DFT results

With DFT (r2SCAN), we obtain for orthorhombic Co2 Si2 Ta1 Ti1 [Amm2] ((010) biaxial strain, ε∥ = -3.6%, ε⊥ = 0) a DOS within ~0.2 eV of EF of 0.638 states/eV per atom, an E_strain of 46.89 meV/atom and an average in-plane normal stress (+ tensile, − compressive) of -17.48 GPa.

With HISS, we obtain for orthorhombic ordered Al0.5In0.5Pt [Cmcm] (lattice parameters set to MgPt2In values) a DOS within ~0.2 eV of EF of 0.284 states/eV per atom.

With DFT (r2SCAN), we obtain for B4N3As [P3m1] (+2.4% biaxial strain in the (0001) plane) a DOS within ~0.2 eV of EF of 0.099 states/eV per atom, an E_strain of 9.989 meV/atom and an average in-plane normal stress (+ tensile, − compressive) of 9.963 GPa.

Calculations on orthorhombic Cu1 Ga1 Pd1 Ru1 [Pmmm] with DFT (PBEsol) yield a DOS within ~0.2 eV of EF of 0.791 states/eV per atom, an average band velocity magnitude at EF of 2.940 10⁵ m/s, a G_VRH of 76.94 GPa, a polycrystalline Young's modulus (Hill) of 205.6 GPa, a polarization-averaged intraband plasma energy of 4.534 eV and an orientation-averaged ρλ product of 9.303 10⁻¹⁶ Ω m².

Calculations on NiAs-type AlP [P63/mmc] with DFT (PBEsol) yield a DOS within ~0.2 eV of EF of 0.180 states/eV per atom and an average band velocity magnitude at EF of 5.729 10⁵ m/s.

With MS2, we obtain for hexagonal W [P6/mmm] a DOS within ~0.2 eV of EF of 1.277 states/eV per atom and an average band velocity magnitude at EF of 3.781 10⁵ m/s.

Calculations on trigonal Ta5 W4 [P-3m1] with hybrid DFT (HSE06) yield a DOS within ~0.2 eV of EF of 0.649 states/eV per atom.

With r2SCAN+rVV10, we obtain for cubic O1 Sn2 V6 [Fm-3m] a DOS within ~0.2 eV of EF of 1.353 states/eV per atom.

With rVV10, we obtain for 1T-GeTe2 a DOS within ~0.2 eV of EF of 0.666 states/eV per atom and an average band velocity magnitude at EF of 9.540 10⁵ m/s.

With TPSS, we obtain for tetragonal Hf1 Sb2 [P4/nmm] a DOS within ~0.2 eV of EF of 0.380 states/eV per atom.

With DFT (LDA), we obtain for monoclinic Nb3 S3 Se1 Te2 [Cm] a DOS within ~0.2 eV of EF of 0.868 states/eV per atom.

With hybrid DFT (HSE06), we obtain for rhombohedral Al3 As1 In1 N3 [R3m] a DOS within ~0.2 eV of EF of 0.073 states/eV per atom.

With TM, we obtain for rhombohedral Ca1 Lu1 S1 Se1 [R3m] (remark: doubtful: the cell isn't fully relaxed) a DOS within ~0.2 eV of EF of 0.327 states/eV per atom and an average band velocity magnitude at EF of 6.553 10⁵ m/s.

Calculations on ZrMoRu [I4mm] (on the lattice of ZrTaRu) with DFT (r2SCAN) yield a DOS within ~0.2 eV of EF of 1.270 states/eV per atom, an average band velocity magnitude at EF of 2.652 10⁵ m/s, a polarization-averaged intraband plasma energy of 4.214 eV, a ħω_p,ab of 4.503 eV, a Drude plasma frequency for light polarized along c of 3.567 eV and an orientation-averaged ρλ product of 10.02 10⁻¹⁶ Ω m².

With HSEsol, we obtain for tetragonal Nb2 Pd1 [P4/nmm] a DOS within ~0.2 eV of EF of 0.634 states/eV per atom.

Calculations on W3Mo3Ru2 [P-4m2] with DFT (PBEsol) yield a DOS within ~0.2 eV of EF of 1.046 states/eV per atom.

With DFT (PBEsol), we obtain for tetragonal C2 N2 Nb3 Zr1 [P4/mmm] a DOS within ~0.2 eV of EF of 0.374 states/eV per atom, a G_VRH of 192.7 GPa, a polycrystalline Young's modulus (Hill) of 477.7 GPa, a second-order elastic constant C11 of 684.4 GPa, a second-order elastic constant C12 of 104.0 GPa and a second-order elastic constant C13 of 116.4 GPa.

Calculations on trigonal Cu2 In3 [P-3m1] (lattice parameters set to Pd2In3 values) with DFT (PBEsol) yield a DOS within ~0.2 eV of EF of 0.406 states/eV per atom, a polarization-averaged intraband plasma energy of 7.556 eV, a ħω_p,ab of 7.544 eV, a Drude plasma frequency for light polarized along c of 7.580 eV, an orientation-averaged ρλ product of 9.744 10⁻¹⁶ Ω m² and an in-plane ρ0 × λ (⊥ c) of 9.917 10⁻¹⁶ Ω m².

With DFT (LDA), we obtain for MnSn [P213] (on the lattice of MnGe) a DOS within ~0.2 eV of EF of 0.418 states/eV per atom, a degree of spin polarisation around EF of -47.02 % and a highest spin magnetic moment among all atomic sites of 2.250 Bohr magnetons.

With hybrid DFT (HSE06), we obtain for MnP-type WP [Pnma] (+2% isotropic strain within the (010) plane) a DOS within ~0.2 eV of EF of 0.307 states/eV per atom, an E_strain of 19.10 meV/atom and an average in-plane normal stress (+ tensile, − compressive) of 10.22 GPa.

With vdW-DF3-opt2, we obtain for trigonal C5 Hf1 Mo2 Si2 [P3m1] (lattice parameters set to TiMo2Si2C5 values) a DOS within ~0.2 eV of EF of 0.353 states/eV per atom.

With HISS, we obtain for Hf2RhAu3 [P4mm] (-0.5% uniaxial strain along [110]) a DOS within ~0.2 eV of EF of 0.325 states/eV per atom, an E_strain of 0.376 meV/atom and a longitudinal stress in uniaxial tension (+) or compression (−) of -1.412 GPa.

Calculations on hexagonal Al3 Cu1 Ga2 Mg3 [P-62m] with DFT (r2SCAN) yield a DOS within ~0.2 eV of EF of 0.286 states/eV per atom.

With DFT (r2SCAN), we obtain for Sc3SnO [Pm-3m] a DOS within ~0.2 eV of EF of 0.954 states/eV per atom, a polarization-averaged intraband plasma energy of 4.234 eV and an orientation-averaged ρλ product of 9.677 10⁻¹⁶ Ω m².

With DFT (LDA), we obtain for kotulskite (PdTe) [P63/mmc] (+2.4% uniaxial strain along [1-100]) a DOS within ~0.2 eV of EF of 0.495 states/eV per atom, an E_strain of 2.412 meV/atom and a longitudinal stress in uniaxial tension (+) or compression (−) of 1.651 GPa.

With hybrid DFT (HSE06), we obtain for orthorhombic Au1 Ga1 Ti1 Zn1 [Pmmm] a DOS within ~0.2 eV of EF of 0.425 states/eV per atom and an average band velocity magnitude at EF of 5.771 10⁵ m/s.

Calculations on rhombohedral Sc2 Sn1 Te1 [R3m] with DFT (PBEsol) yield a DOS within ~0.2 eV of EF of 0.545 states/eV per atom, an average band velocity magnitude at EF of 3.167 10⁵ m/s, a G_VRH of 20.14 GPa, a polycrystalline Young's modulus (Hill) of 54.53 GPa, a second-order elastic constant C11 of 75.07 GPa and a second-order elastic constant C12 of 45.77 GPa.

Calculations on orthorhombic In2 Rh1 Y1 [Cmcm] (+1.6% isotropic strain within the (100) plane) with DFT (LDA) yield a DOS within ~0.2 eV of EF of 0.580 states/eV per atom, an E_strain of 2.763 meV/atom and an average in-plane normal stress (+ tensile, − compressive) of 1.214 GPa.

With r2SCAN+SOC, we obtain for AuCu2SbS4 [I-42m] (-2% uniaxial strain along [001]) a DOS within ~0.2 eV of EF of 0.085 states/eV per atom.

Calculations on orthorhombic Al1 In3 N1 P3 [Pmm2] with DFT (PBEsol) yield a DOS within ~0.2 eV of EF of 0.038 states/eV per atom.

With DFT (r2SCAN), we obtain for orthorhombic B2 Co1 Mn2 [Cmmm] a DOS within ~0.2 eV of EF of 0.347 states/eV per atom, a degree of spin polarisation around EF of 47.19 % and a highest spin magnetic moment among all atomic sites of 2.804 Bohr magnetons.

Calculations on Cu2Sn3 [P-3m1] with PBEsol+D3(BJ) yield a DOS within ~0.2 eV of EF of 0.381 states/eV per atom.